Computed values

According to DFT (r2SCAN), CuAl3Se5 (P1) has a maximum longitudinal piezoelectric coefficient e33* of 0.16 C m⁻², a largest longitudinal piezoelectric charge coefficient of 2.1 pC/N, a maximum shear piezoelectric charge constant of 3.0 pC/N, a magnitude of the hydrostatic piezoelectric coefficient dh of 1.0 pC/N, a largest longitudinal piezoelectric voltage constant of 27.4 mV m/N and a square of the maximum thickness-mode electromechanical coupling factor of 0.4 %. According to r²SCAN+rVV10 and r²SCAN, AgAlSiSe4 (I-4) has a maximum longitudinal piezoelectric coefficient e33* of 0.20 C m⁻², a largest longitudinal piezoelectric charge coefficient of 4.4 pC/N, a maximum shear piezoelectric charge constant of 8.5 pC/N, a magnitude of the hydrostatic piezoelectric coefficient dh of 0.0 pC/N, a largest longitudinal piezoelectric voltage constant of 59.4 mV m/N and a square of the maximum thickness-mode electromechanical coupling factor of 0.8 %. According to DFT (r2SCAN), ordered FeSe1.5S0.5 (Pm) has a maximum longitudinal piezoelectric coefficient e33* of 0.11 C m⁻², a largest longitudinal piezoelectric charge coefficient of 0.4 pC/N, a maximum shear piezoelectric charge constant of 0.9 pC/N, a magnitude of the hydrostatic piezoelectric coefficient dh of 0.7 pC/N, a largest longitudinal piezoelectric voltage constant of 2.4 mV m/N and a square of the maximum thickness-mode electromechanical coupling factor of 0.0 %. According to DFT (r2SCAN), CuAu-ordered GaAs0.5P0.5 (P-4m2) has a maximum longitudinal piezoelectric coefficient e33* of 0.23 C m⁻², a largest longitudinal piezoelectric charge coefficient of 1.7 pC/N, a maximum shear piezoelectric charge constant of 3.0 pC/N, a magnitude of the hydrostatic piezoelectric coefficient dh of 0.0 pC/N, a largest longitudinal piezoelectric voltage constant of 15.5 mV m/N and a square of the maximum thickness-mode electromechanical coupling factor of 0.3 %. According to DFT (r2SCAN), BaPdO3 (P6_3cm) has a maximum longitudinal piezoelectric coefficient e33* of 0.63 C m⁻², a largest longitudinal piezoelectric charge coefficient of 2.6 pC/N, a maximum shear piezoelectric charge constant of 2.0 pC/N, a magnitude of the hydrostatic piezoelectric coefficient dh of 4.7 pC/N, a largest longitudinal piezoelectric voltage constant of 14.7 mV m/N and a square of the maximum thickness-mode electromechanical coupling factor of 1.0 %. At the DFT (r2SCAN) level, Ca3Al3NbSi2O14 (P321) shows a maximum longitudinal piezoelectric coefficient e33* of 0.32 C m⁻², a largest longitudinal piezoelectric charge coefficient of 3.5 pC/N, a maximum shear piezoelectric charge constant of 8.9 pC/N, a magnitude of the hydrostatic piezoelectric coefficient dh of 0.0 pC/N, a largest longitudinal piezoelectric voltage constant of 26.8 mV m/N and a square of the maximum thickness-mode electromechanical coupling factor of 0.5 %. At the r²SCAN+U and HSE06 level, melilite-type Ba2MnGe2O7 shows a maximum longitudinal piezoelectric coefficient e33* of 0.04 C m⁻², a largest longitudinal piezoelectric charge coefficient of 0.7 pC/N, a maximum shear piezoelectric charge constant of 2.8 pC/N, a magnitude of the hydrostatic piezoelectric coefficient dh of 0.0 pC/N, a largest longitudinal piezoelectric voltage constant of 8.3 mV m/N and a square of the maximum thickness-mode electromechanical coupling factor of 0.0 %. According to r²SCAN and PBEsol+U, Cu2MnGeS4 (Pmn21) has a maximum longitudinal piezoelectric coefficient e33* of 0.23 C m⁻², a largest longitudinal piezoelectric charge coefficient of 2.7 pC/N, a maximum shear piezoelectric charge constant of 3.8 pC/N, a magnitude of the hydrostatic piezoelectric coefficient dh of 0.4 pC/N, a largest longitudinal piezoelectric voltage constant of 26.9 mV m/N and a square of the maximum thickness-mode electromechanical coupling factor of 0.4 %.